Simulation summary

At the r²SCAN ΔSCF on r²SCAN+rVV10 geometries level, a C atom (bonded to H and 2 C; one of 5 alike) of intact adsorbed aniline on amorphous HfO2 with a surface fluorine density of 6.7 nm⁻² (coverage 0.84 × 10¹⁴ cm⁻²) (remark: its lab check passed, but had no case like this; one small patch, and a learned potential made the glass; the surface is metastable, as it has a lower form) shows a core-level C 1s binding energy (from the vacuum level of the adsorbate-free surface, calibrated to one measured line) of 290.74 eV.
According to PBEsol ΔSCF on r²SCAN+rVV10 geometries, a surface C atom (bonded to 3 H and Si; 1.9 Å below the surface's top heavy atom; one of 2 alike) of α-cristobalite SiO2(101) with 2.4 OSiMe3 and 2.4 OH per nm² (remark: its lab check passed, but had no case like this; one of several forms of this termination) has a core-level C 1s binding energy (from the vacuum level, calibrated to one measured line) of 288.60 eV.
According to RPBE ΔSCF on r²SCAN+rVV10 geometries, a C atom (in C8H8O2Ru; bonded to H, 2 C and Ru; one of 2 alike) of reacted tricarbonyl(1,3-cyclohexadiene)ruthenium (split into C8H8O2Ru (on Mo and O) and CO (on Mo)) on Mo(110)-(2×1) with 0.5 ML of O in threefold hollow sites (coverage 0.89 × 10¹⁴ cm⁻²) (remark: its lab check passed, but had no case like this; other products may be lower) has a core-level C 1s binding energy (from the Fermi level, calibrated to one measured line) of 283.72 eV.
At the RPBE ΔSCF on r²SCAN+rVV10 geometries level, a C atom (in C4H12N2Si; bonded to 3 H and N; one of 4 alike) of reacted SiH2(NMe2)2 (split into C4H13N2Si (on Ru) and H (on Ru)) on bare Ru(0001) surface (coverage 0.99 × 10¹⁴ cm⁻²) (remark: its lab check passed, but had no case like this; other products may be lower; the hole is probably overscreened in this small cell; a charge-transfer final state, so the main line may lie higher) shows a core-level C 1s binding energy (from the Fermi level, calibrated to one measured line) of 285.72 eV.
According to HSE06 ΔSCF on r²SCAN+rVV10 geometries, a C atom (bonded to 2 H, N and C; one of 2 alike) of intact adsorbed SiH3(NEt2) on amorphous Al2O3 bearing 7.2 OH groups per square nanometer (coverage 0.90 × 10¹⁴ cm⁻²) (remark: its lab check passed, but had no case like this; one small patch, and a learned potential made the glass; the surface is metastable, as it has a lower form) has a core-level C 1s binding energy (from the vacuum level of the adsorbate-free surface, calibrated to one measured line) of 291.23 eV.